Calculated properties

We ran DFT (PBE) on LiLaHfTiO6 (F-43m, No. 216) (at 10 GPa) and found that its unit cell dimension a is 7.848 angstrom, its ρ is 6.435 g/cm3, its average nearest-neighbor distance ⟨dNN⟩ is 2.094 angstrom, its smallest first-neighbour distance of titanium is 1.911 angstrom, its longest center-to-vertex distance in the Ti coordination polyhedron is 1.911 angstrom and its relative change in volume ΔV/V0 is -4.960 %.
When GaAl2P3 (Cm) (+4.5% uniaxial strain along [001]) is calculated with DFT (PBE), the unit cell dimension a is 20.03 angstrom, the lattice parameter b is 3.859 angstrom, the unit-cell edge length c is 6.673 angstrom, the ρ is 2.790 g/cm3, the average nearest-neighbor distance ⟨dNN⟩ is 2.390 angstrom and the smallest first-neighbour distance of gallium is 2.393 angstrom.
We ran r2SCAN meta-GGA on Mg2SSe (P-4m2) and found that its unit cell dimension a is 4.100 angstrom, its unit-cell edge length c is 5.787 angstrom, its ρ is 2.725 g/cm3 and its average nearest-neighbor distance ⟨dNN⟩ is 2.488 angstrom.
When Zn4WO7 (F-43m, No. 216) (+2% biaxial strain in the (111) plane) is calculated with DFT-LDA, the unit cell dimension a is 8.457 angstrom, the ρ is 6.126 g/cm3, the average nearest-neighbor distance ⟨dNN⟩ is 1.901 angstrom, the smallest first-neighbour distance of oxygen is 1.864 angstrom, the longest center-to-vertex distance in the O coordination polyhedron is 1.949 angstrom and the out-of-plane strain ε⊥ for the (111) orientation is -2.055 %.
When β-cristobalite SiO2 (I-42d) (-0.5% biaxial strain in the (001) plane) is calculated with DFT (PBE), the unit cell dimension a is 5.016 angstrom, the unit-cell edge length c is 7.398 angstrom, the ρ is 2.144 g/cm3, the average nearest-neighbor distance ⟨dNN⟩ is 1.626 angstrom, the smallest first-neighbour distance of silicon is 1.626 angstrom and the longest center-to-vertex distance in the Si coordination polyhedron is 1.626 angstrom. In the lab, unstrained SiO2 (phase not stated) shows a density of 2.65 g/cm³ (crystalline). In the lab, unstrained SiO2 (β-cristobalite, I-42d) shows a = 5.07, c = 7.17 Å.
When HfTiSe4 (P-3m1, No. 164) (+2% uniaxial strain along [11-20]) is calculated with r2SCAN+D3(BJ), the unit cell dimension a is 3.660 angstrom, the unit-cell edge length c is 12.15 angstrom, the ρ is 6.313 g/cm3, the average nearest-neighbor distance ⟨dNN⟩ is 2.602 angstrom, the smallest first-neighbour distance of selenium is 2.566 angstrom and the longest center-to-vertex distance in the Se coordination polyhedron is 2.654 angstrom.
We ran PBE+U on LiVOF2 (C2/c, No. 15) and found that its unit cell dimension a is 9.755 angstrom, its lattice parameter b is 8.900 angstrom, its unit-cell edge length c is 5.320 angstrom and its β (conventional cell) is 98.60 degrees.
When Mn2STe (R-3m, No. 166) is calculated with DFT (PBEsol), the unit cell dimension a is 3.717 angstrom, the unit-cell edge length c is 18.06 angstrom, the ρ is 6.215 g/cm3 and the average nearest-neighbor distance ⟨dNN⟩ is 2.531 angstrom.
When In2Al2AsSb3 (Pmm2) is calculated with r2SCAN meta-GGA, the unit cell dimension a is 4.402 angstrom, the lattice parameter b is 4.426 angstrom, the unit-cell edge length c is 12.50 angstrom, the ρ is 4.936 g/cm3 and the average nearest-neighbor distance ⟨dNN⟩ is 2.658 angstrom.
We ran DFT (PBE) on Mn4Co8Ga3Si (R-3m) and found that its unit cell dimension a is 4.024 angstrom and its unit-cell edge length c is 39.45 angstrom.
We ran r2SCAN meta-GGA on Pb2NbSnO6 (I4/m, No. 87) (remark: doubtful: two programs disagree under PBEsol) and found that its unit cell dimension a is 5.732 angstrom, its unit-cell edge length c is 8.309 angstrom and its Pb-site bond length averaged over the 12 nearest neighbours is 2.899 angstrom.
We ran DFT (PBEsol) on BiCoS3 (P4mm, No. 99) (+2% uniaxial strain along [001]) and found that its unit cell dimension a is 4.024 angstrom, its ρ is 6.228 g/cm3, its average nearest-neighbor distance ⟨dNN⟩ is 2.307 angstrom, its smallest first-neighbour distance of bismuth is 2.831 angstrom, its longest center-to-vertex distance in the Bi coordination polyhedron is 3.013 angstrom and its mean lateral strain ε_lat is -0.907 %.
When Na3LiS4 (P-3m1, No. 164) (+2.4% biaxial strain in the (0001) plane) is calculated with DFT (PBEsol), the unit cell dimension a is 4.479 angstrom, the unit-cell edge length c is 9.699 angstrom, the ρ is 2.011 g/cm3, the average nearest-neighbor distance ⟨dNN⟩ is 2.512 angstrom, the smallest first-neighbour distance of sodium is 2.803 angstrom and the longest center-to-vertex distance in the Na coordination polyhedron is 2.957 angstrom.
We ran DFT (PBE) on AgFeGa4Se8 (C2, No. 5) and found that its unit cell dimension a is 12.98 angstrom, its lattice parameter b is 5.485 angstrom, its unit-cell edge length c is 10.92 angstrom, its ρ is 5.053 g/cm3, its average nearest-neighbor distance ⟨dNN⟩ is 2.436 angstrom and its β (conventional cell) is 114.7 degrees.
We ran DFT (PBEsol) on TaNbO5 (P2/m, No. 10) and found that its unit cell dimension a is 5.682 angstrom, its lattice parameter b is 3.559 angstrom, its unit-cell edge length c is 11.98 angstrom, its ρ is 4.851 g/cm3, its average nearest-neighbor distance ⟨dNN⟩ is 1.856 angstrom and its β (conventional cell) is 90.06 degrees.
We ran r2SCAN meta-GGA on Ge4ScBi3Te10 (Pm) and found that its unit cell dimension a is 9.684 angstrom, its lattice parameter b is 6.027 angstrom, its unit-cell edge length c is 10.08 angstrom, its ρ is 6.322 g/cm3, its average nearest-neighbor distance ⟨dNN⟩ is 2.838 angstrom and its β (conventional cell) is 92.37 degrees.
When MgNiO2 (R-3m, No. 166) is calculated with DFT (PBEsol), the unit cell dimension a is 2.979 angstrom, the unit-cell edge length c is 14.19 angstrom, the ρ is 5.255 g/cm3 and the average nearest-neighbor distance ⟨dNN⟩ is 2.087 angstrom.
We ran DFT (PBE) on copper indium oxide (P4mm, No. 99) (at 4 GPa) and found that its unit cell dimension a is 3.950 angstrom, its unit-cell edge length c is 3.083 angstrom, its ρ is 7.260 g/cm3, its average nearest-neighbor distance ⟨dNN⟩ is 2.069 angstrom, its smallest first-neighbour distance of oxygen is 1.982 angstrom and its relative change in volume ΔV/V0 is -8.523 %.
When 3R-tungsten(IV) sulfide (R3m, No. 160) is calculated with PBE+D3(BJ), the unit cell dimension a is 3.157 angstrom, the unit-cell edge length c is 18.11 angstrom, the ρ is 7.904 g/cm3, the average nearest-neighbor distance ⟨dNN⟩ is 2.407 angstrom, the smallest first-neighbour distance of sulfur is 2.407 angstrom and the longest center-to-vertex distance in the S coordination polyhedron is 2.408 angstrom. Measurements on WS2 (R3m) find a = 3.16, c = 18.45 Å (3R) and a density of 7.73 g/cm³ (3R).
When InGaAl4As6 (C222, No. 21) (+1.2% biaxial strain in the (001) plane) is calculated with r2SCAN meta-GGA, the unit cell dimension a is 5.819 angstrom, the lattice parameter b is 17.40 angstrom, the unit-cell edge length c is 5.684 angstrom, the ρ is 4.283 g/cm3, the average nearest-neighbor distance ⟨dNN⟩ is 2.483 angstrom and the smallest first-neighbour distance of indium is 2.618 angstrom.
We ran DFT-LDA on GaAl3P3As (R3m, No. 160) (-1.2% uniaxial strain along [0001]) and found that its unit cell dimension a is 3.886 angstrom, its unit-cell edge length c is 37.54 angstrom, its ρ is 3.232 g/cm3, its average nearest-neighbor distance ⟨dNN⟩ is 2.349 angstrom, its smallest first-neighbour distance of aluminum is 2.338 angstrom and its longest center-to-vertex distance in the Al coordination polyhedron is 2.423 angstrom.
We ran rev-vdW-DF2 on Sc2Ge2Te5 (P-3m1) and found that its unit cell dimension a is 4.169 angstrom, its unit-cell edge length c is 17.05 angstrom, its ρ is 5.649 g/cm3 and its average nearest-neighbor distance ⟨dNN⟩ is 2.915 angstrom.
When Pb2TiTaO6 (Fm-3m) (at 4 GPa) is calculated with r2SCAN meta-GGA, the unit cell dimension a is 7.956 angstrom, the ρ is 9.748 g/cm3, the average nearest-neighbor distance ⟨dNN⟩ is 2.151 angstrom and the Ta-site bond length averaged over the 6 nearest neighbours is 1.994 angstrom.
We ran PBE+U on HgMnGaF6 (P321, No. 150) and found that its unit cell dimension a is 9.519 angstrom and its unit-cell edge length c is 5.115 angstrom.